DFT results

At the optB88-vdW//r2SCAN+rVV10 level, the reaction TiI4 → TiI3* + I* at a full inhibitor layer of aniline (bound by aniline → C6H6N* + ½ H2; 5.4 per nm²) on pristine Cu(111) (lateral cell area: 1.48 nm²) (remark: not checked against measurements; from a constrained structure, not a true saddle; its electronic state is in doubt) shows an ETS − E(separated reactants) of 3.61 eV, an activation barrier from the adsorbed state of 4.23 eV and a transition-state energy difference between the inhibited and uninhibited surfaces (inhibited − uninhibited, each at its best site) of 5.65 eV. At the r2SCAN+rVV10 level, the reaction O-H* + MoO2Cl2 → O-MoO2Cl* + HCl at a full inhibitor layer of butanethiol (bound by BuSH + OH* → C4H9S* + H2O; 3.8 per nm²), less one molecule per cell, on hydroxylated monoclinic HfO2(-111), with 2.3 terminal OH and 2.3 bridging OH per nm² (1.31 nm² cell) (remark: not checked against measurements; from a constrained structure, not a true saddle) shows an ETS − E(separated reactants) of -0.91 eV, an activation barrier from the adsorbed state of 1.09 eV and a transition-state energy difference between the inhibited and uninhibited surfaces (inhibited − uninhibited, each at its best site) of 1.10 eV. At the rev-vdW-DF2//r2SCAN+rVV10 level, the reaction HfCp(OMe)3 → C8H13HfO3* + H* (by C-H scission; HfCp(OMe)3 = (cyclopentadienyl)trimethoxohafnium) at a full inhibitor layer of butanethiol (bound by BuSH → C4H9S* + ½ H2; 6.1 per nm²), less one molecule per cell, on pristine W(110) (lateral cell area: 1.48 nm²) (remark: not checked against measurements; an unconfirmed saddle; the inhibitors move aside, over an unknown barrier; the reference layer relaxed to a lower form) shows an ETS − E(separated reactants) of 1.66 eV, an activation barrier from the adsorbed state of 2.30 eV and a transition-state energy difference between the inhibited and uninhibited surfaces (inhibited − uninhibited, each at its best site) of 4.33 eV. At the r2SCAN+rVV10 level, the reaction [C7H5O2]* + Ru(tmm)(CO)3 → [C7H5O2]Ru(tmm)(CO)2* + CO (Ru(tmm)(CO)3 = tricarbonyl(trimethylenemethane)ruthenium) at a full inhibitor layer of benzoic acid (bound by PhCOOH → C7H5O2* + ½ H2; 5.6 per nm²) on clean TiN (100) facet (lateral cell area: 1.78 nm²) (remark: not checked against measurements; a structure isn't fully relaxed; from a constrained structure, not a true saddle; its electronic state is in doubt; other bonds change too) shows an ETS − E(separated reactants) of 15.39 eV and an activation barrier from the adsorbed state of 15.82 eV.